crystal & symmetry & case & functional & remark & result \\
\hline
HfO2/SiO2 on Si(001) (model 2) & - & O atom (bonded to 2 Si at 1.61 to 1.72 Å with an angle of 159°; 1.7 Å from the defect's centre; 0.1 Å into the amorphous SiO2 from the Si/SiO2 interface at the channel's upper face) at a Si dangling bond (backed by two Si and one O) (charge -1; 0.2 Å into the Si from the Si/SiO2 interface at the channel's upper face) in a stack & PBEsol ΔSCF on HSE06 geometries & atoms' shifts narrowly missed their lab check; one small model of the interface & O 1s CLS vs. the same atom with the defect absent -0.94 eV; initial-state O 1s binding energy shift relative to the same atom in the defect-free structure -0.73 eV; O 1s ΔBE, final-state part (with defect minus without, same atom) -0.21 eV \\
the gas-phase dissociation SiF2(NH2)⁻ → SiF2 + NH2⁻ & - & - & ωB97M-V//ωB97X-D3(BJ) & not checked against measurements & dissociation energy D_0 3.53 eV \\
gaseous AsHEt & - & name: ethylhydridoarsenic & ωB97M-V//ωB97X-D3(BJ) & not checked against measurements & ionisation energy (vertical) 8.39 eV; vertical first electron affinity 0.87 eV; adiabatic electron affinity 0.98 eV; anion vertical detachment energy 0.98 eV \\
adsorbate-free m-ZrO2(-111) & - & ligand transfer O* + Hhfac → O-H* + hfac*, which hands hfac to a top Zr atom (originally bonded to 6 O), lateral cell area of 1.33 nm² & r2SCAN+rVV10 & not checked against measurements; no saddle was found & forward activation energy, relative to the initial state (IS) 0.00 eV \\
clean Cu(100) single-crystal surface & - & ordered monolayer of the alkyne C20H38 (R-C≡CH → RCC* + ½ H2, R = octadecyl), packing density 5.26 molecules/nm², 2 per supercell & rev-vdW-DF2 & this kind of calculation missed its lab check; such tilts were far too large & tail tilt ⟨θ⟩ from the surface normal 27 deg \\
−3.0% biaxially strained clean GaN(10-10) & - & neutral O atom on N's site, 1.24 nm² slab cell & HSE06-D3(BJ)//r2SCAN+rVV10 & r2SCAN+rVV10 missed its lab check; the reference has a trapped carrier, so it depends on that one's depth & surface segregation energy referenced to layer 6, negative if favored -2.06 eV; segregation energy from the sixth to the fourth atomic layer, negative if favourable -0.24 eV \\
3C-SiC & F-43m & O on C's site next to a vacancy of Si, 3C polytype, charge 0, spin 1, about C3v symmetry, nucleus: O with 3 Si at 1.83 Å, part of the defect, 3.46 Å from the atom with the most spin & hybrid DFT (HSE06) & - & isotropic hyperfine parameter a for ¹⁷O 4.53 MHz; oxygen-17 anisotropic hyperfine constant b, defined by A∥ = a + 2b 0.07 MHz; eQV_zz/h at the ¹⁷O nucleus 7.14 MHz; EFG asymmetry parameter η 0.00; integrated spin magnetization in the atom's Voronoi volume 0.001 electrons; PAW-sphere s spin population of the atom -0.001 electrons \\
ordered In0.75Al0.25As & P-43m & B substituting for As, ordered alloy & DD-RSH-CAM & - & no-phonon line energy for electron trapping by the defect in charge state -1 0.65 eV; lattice reorganization energy λ (e⁻ capture, initial q = -1) 0.22 eV; mean phonon energy of the q → q − 1 electron-capture transition with q = -1 30 meV; lower-bound estimate of the Huang–Rhys parameter S for electron trapping in charge state -1 7.4; classical barrier for electron capture by multiphonon emission at a center of charge -1 0.21 eV; emission maximum assuming radiative electron capture by a center of charge -1 0.43 eV \\
the reaction SiH4* + Cl* → SiH3* + HCl* on Si-terminated ZrSi2(021) (axes c < a < b) & - & - & r2SCAN+rVV10//rev-vdW-DF2 & not checked against measurements & energy of reaction with all species adsorbed separately 0.65 eV \\
a-Si3N4 slab terminated by NH2 (4.3 nm⁻²) and NH (4.3 nm⁻²) & - & reaction N-H* + AlCl3 → N-AlCl2* + HCl, cell footprint 1.16 nm², gas pressure set to 10 Pa & transition-state theory on HSE06-D3(BJ)//r2SCAN+rVV10 & r2SCAN+rVV10 missed its lab check on sticking probabilities; its edge-sharing tetrahedra may be unusually reactive; one patch of a glass that a learned potential made; the adsorbed by-product has given its proton to another atom; the slab has a lower form & log10 of the rate constant of the reverse reaction in s⁻¹ at 250 °C 8.0 \\
NH2⁻ + B(NH2) fragmentation channel in DEA to gaseous B(NH2)2 & - & - & B2GP-PLYP-D3(BJ)//ωB97X-D3(BJ) & not checked against measurements & minimum energy thermochemically required for the reaction at 0 K 3.33 eV \\
a-InGaZnO4 & - & O atom (neighbours Ga at 1.85 Å (which has 4 O), Ga at 1.93 Å (5 O), In at 2.09 Å (4 O)), no defects, quench #7, broadening = 1 eV, energy calibrated to expt. ZnO peak & r2SCAN with a full core hole & such values missed their lab check; a learned potential made the glass & E_onset (O K-edge, σ = 0.25 Mb) 532.08 eV; centroid energy of the O K-edge absorption spectrum between 528 and 548 eV 538.59 eV; photon energy of the 1st of 2 absorption maxima at the oxygen K edge 534.7 eV; O K-edge absorption peak energy (2nd of 2 peaks) 546.8 eV \\
aqueous half-reaction [CrF2(H2O)4]⁺ + e⁻ ⇌ [CrF2(H2O)3] + H2O & - & - & PBE0-D3(BJ)/SMD//B3LYP-D4 with 12 explicit outer waters & the method's mean absolute error on like measurements is 0.19 V & standard reduction potential vs. SHE -0.47 V \\
monoclinic HfO2(010) between Mo(110) electrodes & - & O atom (bonded to 4 Hf at 2.08 to 2.17 Å; 4.1 Å into the monoclinic HfO2(010) from the electrode's outer plane) in a stack & r2SCAN ΔSCF & atoms' shifts narrowly missed their lab check; one small model of the interface; the oxide's binding energies are probably too high & O 1s binding energy relative to the Fermi level, calibrated to one measured line 531.50 eV \\
PH3* → PH2* + H* on the Si-terminated tetragonal MoSi2(112) surface & - & - & rev-vdW-DF2 & this method missed its lab check; the saddle has no imaginary mode on a rigid slab & transition-state energy relative to the adsorbed reactant 0.14 eV; apparent activation barrier, referenced to the gas-phase reactant -0.47 eV \\
amorphous In-Ga-O with In:Ga = 1:1 & - & Ga atom (bonded to 5 O; 3.30 Å from the defect) at interstitial H (charge -1; as H on metal; nearest metals In at 1.8 Å, Ga at 2.1 Å, In at 2.3 Å, Ga at 3.3 Å and In at 3.4 Å) & DFT (r2SCAN) & such values missed their lab check; a learned potential made the glass; usually not the lowest form at this charge & ⁷¹Ga quadrupole coupling constant (C_Q) 16.9 MHz; EFG asymmetry parameter η 0.66 \\
porous OSG (SiCOH) network of composition Si27C18O45H54 with three Si atoms for every two methyl groups & - & one H2O molecule, solute at rest in its lowest-energy site in one amorphous cell, centred 2.43 Å from the nearest atom of the solute-free host, minimum solute–host separation r(H–O) = 1.93 Å & r2SCAN+rVV10 & the glass is a bond-switching model & highest harmonic vibrational wavenumber of the guest in the rigid glass 3760 1/cm; rigid-host harmonic frequency ω of guest mode 2 (in descending order of frequency) 3680 1/cm; 3rd highest harmonic frequency of the guest (host atoms fixed) 1640 1/cm; 4th highest harmonic frequency from the guest-only partial Hessian 550 1/cm; 5th highest harmonic frequency from the guest-only partial Hessian 460 1/cm; 6th highest harmonic frequency from the guest-only partial Hessian 360 1/cm \\
surface reaction Ti(HBr)NBr2_ads → TiNBr2_ads + HBr_ads at the N/Ti-terminated (100) surface of TiN & - & - & rev-vdW-DF2 & this method missed its lab check; a bond is so stretched that an adsorbate may be little more than its pieces; freeing the products takes more than this barrier; a reactant or product has no intact minimum & transition-state energy relative to the adsorbed reactant 0.04 eV \\
aqueous cleavage of the Si-N bond of Si(NH2)3-NH2 (a cluster model of silicon nitride) by H2O2 (keeping its O-O bond) & - & associative pathway, 3 additional explicit waters, etchant concentration 1 mol/L & ωB97M-V/SMD//B3LYP-D4 & this method missed its lab check & relative electronic energy of the pre-reactive complex (separated reactants set to zero) -49.9 kJ mol⁻¹; electronic energy ΔE of the first TS (formation of the silicon-oxygen bond) with the isolated reactants as zero -5.4 kJ mol⁻¹; E_el(adduct intermediate) − E_el(separated reactants) -78.9 kJ mol⁻¹; electronic energy of the second transition state (Si–N bond breaking) with respect to the isolated reactants -51.6 kJ mol⁻¹; electronic energy of the post-reaction complex with respect to the separated reactants -119.3 kJ mol⁻¹ \\
V atom occupying an Ta site in amorphous Ru50Ta50 & - & arithmetic mean over sites & RPBE on r2SCAN geometries & not checked against measurements; a learned potential made the glass; only 1 site gave a value; sites were chosen for an easy hop of the host's atom & dopant–vacancy pair binding energy, adjacent Ta vacancy, positive if attractive -0.02 eV \\
wurtzite AlN with Sr on 8.33% of the cation sites and Ti on 8.33% of the cation sites & - & stress-free, one quasi-random Al40Sr4Ti4N48 cell & r2SCAN+rVV10 & - & low-frequency dielectric constant for E ⊥ c, clamped cell 9.39; static k value along c at fixed strain 12.02 \\
La-substituted wurtzite GaN (33.3% cation-site substitution) & - & (0001) film, in-plane biaxial strain +1%, a single quasi-random Ga32La16N48 configuration & DFT (r2SCAN) & not checked against measurements & a lattice parameter 3.479 Å; unit-cell edge c 5.480 Å \\
amorphous In-Ga-Zn-O (In:Ga:Zn = 5:1:3) & - & O atom (bonded to 3 In and 1 Zn; 3.47 Å from the defect) at interstitial H (charge +1; as a hydroxyl; nearest metals In at 2.3 Å, In at 2.5 Å, In at 2.6 Å, Ga at 2.6 Å and In at 3.2 Å) & DFT (r2SCAN) & not checked against measurements; a learned potential made the glass; without the cell's charged background, about 0.2 eV higher per unit of positive charge; with the core hole its sign may differ & initial-state contribution to the O 1s binding energy shift from the average over O atoms in the defect-free film 0.17 eV; initial-state O 1s core-level binding energy shift relative to the same atom in the defect-free structure 0.08 eV \\
Mg-substituted wurtzite ZnO (50% cation-site substitution) & - & (0001) film, in-plane biaxial strain +1%, a single quasi-random Zn24Mg24O48 configuration & r2SCAN+rVV10 & - & volume per cation 23.61 Å^3; ratio of the c to the a lattice parameter 1.546; mean internal coordinate u 0.3915; in-plane film stress, averaged over the two in-plane directions (tensile > 0) 1.9 GPa \\
hydroxylated (101) surface of α-cristobalite SiO2, initially with 4.9 single silanol groups nm⁻², after adsorbing 4.9 HF nm⁻² & - & lateral cell area of 1.63 nm² & RPBE//r2SCAN+rVV10 & - & vacuum-level shift ΔE_vac from the unmodified surface, with the slab-interior potential as reference 0.98 eV \\
clean (001) face of TiSi2 in the C54 structure & - & surface Ti atom (bonded to 7 Si, and to F of the adsorbate; 0.1 Å above the adsorbate-free surface's top heavy atom) beside intact adsorbed MoF6, coverage = 0.64/nm2 & RPBE ΔSCF on r2SCAN+rVV10 geometries & its lab check passed, but had no case like this; the thin slab distorts; the surface is metastable, as it has a lower form; partly dissociated, with a bond stretched by over 18%; its calibration, in a metal, may not carry over; at best metastable, as a reacted form is lower; a bond of the surface opens & Ti 2p3/2 binding energy (referenced to the Fermi level, calibrated to one measured line) 454.11 eV \\
amorphous In-Ga-Zn-O (In:Ga:Zn = 4:2:3) & - & O atom (bonded to 1 Ga and 2 Zn at 1.80 to 2.03 Å), defect-free, melt-quenched sample 3 & r2SCAN with semicore states & such values missed their lab check; a learned potential made the glass & ¹⁷O NMR quadrupolar coupling parameter C_Q 4.73 MHz \\
Si44N62H26 supercell representing amorphous SiN:H with 20 at% H & - & reaction Si-H + H2 → Si-H + H2 of one molecule with one Si-H bond, one typical 1.48 Å Si–H bond, bonded neighbours: 1 H and 3 N for the target Si, 1 Si for the outgoing H & r2SCAN+rVV10 & the glass is a bond-switching model & ZPE correction to the energy of the reactant complex (relative to the isolated molecule and pristine glass) 0.11 eV \\
scandium trialuminide & Pm-3m & free-standing [110] NW (diameter 0.95 nm), modeled as a periodic Al18Sc6 cell of 24 atoms & DFT (r2SCAN) & - & mean change in bond length after relaxation, relative to the as-cut structure -1.0 %; largest center-to-center distance between atoms across the nanowire 8.4 Å \\
disilicon dinitride oxide & Cmc2_1 & H interstitial defect paired with a H interstitial defect, charge 0, atom: O with 2 Si at 1.62 Å, 2.3 Å from the defect & r2SCAN ΔSCF & such values missed their lab check & O 1s binding energy shift with respect to the pristine bulk -0.12 eV; initial-state term of ΔE_B(O 1s) (defective minus perfect crystal) -0.15 eV; final-state term of the O 1s CLS (referenced to the defect-free bulk) 0.03 eV \\
NiSi & Pnma & Na on Ni's site, rich limits set by the pure elements or spontaneous vacancies, ignoring other compounds & PBEsol on r2SCAN geometries & not checked against measurements & Na impurity formation energy in the Ni-rich limit, referenced to bulk Na 4.42 eV; Na impurity formation energy in the Si-rich limit, referenced to bulk Na 3.24 eV \\
gaseous MnBr(CO)5 & - & name: bromopentacarbonylmanganese & B2GP-PLYP-D3(BJ)//ωB97X-D3(BJ) & not checked against measurements; spin-contaminated & adiabatic electron affinity 1.50 eV; anion vertical detachment energy 2.21 eV \\